First-principles data

rhombohedral Cu₅PtCo (R3m) by MACE-MPA-0 (machine-learned potential) (remark: without LO-TO splitting) => top zone-centre optical mode 236 cm⁻¹
PdCu4 (Immm) by EAM (force field) (remark: without LO-TO splitting) => top zone-centre optical mode 250 cm⁻¹
orthorhombic Rh₅Nb (Cmmm) by MACE-MPA-0 (machine-learned potential) (remark: without LO-TO splitting) => top zone-centre optical mode 199 cm⁻¹
tetragonal Cu₂Nb₅ (I4/mmm) by DFT (PBEsol) (remark: without LO-TO splitting) => top zone-centre optical mode 235 cm⁻¹
monoclinic C₁₀H₆Tl₂F₄N₄ (C2/m), under 2 GPa by r²SCAN+D3(BJ) (remark: without LO-TO splitting) => top zone-centre optical mode 3285 cm⁻¹
trigonal ZnBa₂O₃ (P3̄m1) by SevenNet-0+D3(BJ) (machine-learned potential) (remark: without LO-TO splitting) => top zone-centre optical mode 413 cm⁻¹
orthorhombic MgBa₂P₂ (Cmc2₁) by PET-MAD-S 1.6 (machine-learned potential) (remark: without LO-TO splitting) => top zone-centre optical mode 289 cm⁻¹
tetragonal CuSrOF (P4/nmm) by BLYP+D3(BJ) (remark: without LO-TO splitting) => top zone-centre optical mode 408 cm⁻¹
tetragonal Sn₂Tl₄FeSc₂ (I4/mmm) by MACE-MPA-0 (machine-learned potential) (remark: without LO-TO splitting) => top zone-centre optical mode 159 cm⁻¹
rhombohedral HfAl₂BaO₆ (R3̄) by DFT (PBEsol) (remark: without LO-TO splitting) => top zone-centre optical mode 657 cm⁻¹
cubic VGaBa₂O₆ (Fm3̄m) by DFT (PBEsol) (remark: without LO-TO splitting) => top zone-centre optical mode 723 cm⁻¹
hexagonal SnNiLa (P6₃/mmc) by PET-OMat-S (machine-learned potential) (remark: without LO-TO splitting) => top zone-centre optical mode 188 cm⁻¹
orthorhombic Rh₁₀MoV (Imm2) by SevenNet-0 (machine-learned potential) (remark: without LO-TO splitting) => top zone-centre optical mode 209 cm⁻¹
tetragonal Al₁₂Pt₃Co (P4/mmm) by EAM (force field) (remark: without LO-TO splitting) => top zone-centre optical mode 310 cm⁻¹
monoclinic Hg₃Zn₃Se₅Te (C2/m) by PET-MAD-S 1.6 (machine-learned potential) (remark: without LO-TO splitting) => top zone-centre optical mode 202 cm⁻¹
orthorhombic NbInF₈ (Amm2) by PET-MAD-S 1.6+D3(BJ) (machine-learned potential) (remark: without LO-TO splitting) => top zone-centre optical mode 716 cm⁻¹
rhombohedral Ga₂Cr₅C₃ (R3̄m) by MACE-MPA-0 (machine-learned potential) (remark: without LO-TO splitting) => top zone-centre optical mode 611 cm⁻¹
tetragonal AlFe₂Ti (P4/mmm), -0.75% (100) biaxial strain by vdW-DF2 (remark: without LO-TO splitting) => top zone-centre optical mode 350 cm⁻¹
tetragonal NiMn₄Nb₅ (P4/mmm) by PET-OMat-S (machine-learned potential) (remark: without LO-TO splitting) => top zone-centre optical mode 281 cm⁻¹
monoclinic C₂H₄P₄ (Cc), under 3 GPa by HSE06+D3 (remark: without LO-TO splitting) => top zone-centre optical mode 3135 cm⁻¹
rhombohedral BiRbSTe (R3m) by r2SCAN meta-GGA (remark: without LO-TO splitting) => top zone-centre optical mode 206 cm⁻¹
monoclinic RuLi₅O₄ (C2/m) by MACE-MPA-0 (machine-learned potential) (remark: without LO-TO splitting) => top zone-centre optical mode 601 cm⁻¹
trigonal Sn₂PbTe₃ (P3̄m1) by PET-OMat-S (machine-learned potential) (remark: without LO-TO splitting) => top zone-centre optical mode 128 cm⁻¹
rhombohedral HfAg₂Cl₆ (R3̄) by rev-vdW-DF2 (remark: without LO-TO splitting) => top zone-centre optical mode 326 cm⁻¹